DFT results

Calculations on Rh₂B in Pnma, #62 with r²SCAN yield a net spin moment of 0.00 μB/atom. With HSEsol, we obtain for Cs₇RaHg₄Ge₄Te₁₆ in F222, #22 a net spin moment of 0.00 μB/atom.